First-principles data

half-Heusler IrTiAs (F-43m, No. 216), (110) facet by r2SCAN (remark: on (110), with the saddle 0.26 eV below the gas) → kinetic barrier to dissociative adsorption of H<sub>2</sub> gas with the r2SCAN meta-GGA 0 eV